Zr9V4S [Cmcm] was studied in r²SCAN, where its partial DOS of Zr 4d states at EF per eV and Zr atom equals 0.91, its partial DOS of V 3d states at EF per eV and V atom equals 1.02 and its partial DOS of S 3p states at EF per eV and S atom equals 0.11.
Ir1 Ni4 V1 [C2/m] was studied in r²SCAN, where its V-site μ_spin magnitude (incl. SOC) equals 0.25 Bohr magnetons, its Ni-site μ_spin magnitude (incl. SOC) equals 0.15 Bohr magnetons, its Ir-site μ_spin magnitude (incl. SOC) equals 0.17 Bohr magnetons and its net spin magnetisation including spin-orbit coupling equals 0.43 μB per formula unit.
Within r²SCAN, ordered PbZr₀.₅Ti₀.₅O₃ [P4mm] is found to have an in-plane (ab) electron effective mass of 0.75 m_0.
Ba2NdNbO6 [Fm-3m] was studied in r²SCAN, where its highest NQR transition frequency for O equals 0.364 MHz.